First-principles data

Calculations on Cd₃SnS₄ (space group P4/mmm) with PET-OMAD-S (machine-learned potential) (remark: without LO-TO splitting) yield a maximum zone-center phonon frequency (no LO-TO splitting) of 254 1/cm. With Stillinger-Weber (force field), we obtain for ordered ZnS₀.₅Se₀.₅ (space group P3m1) (under biaxial strain of +0.8% in the (0001) plane) (remark: without LO-TO splitting) a maximum zone-center phonon frequency (no LO-TO splitting) of 442 1/cm.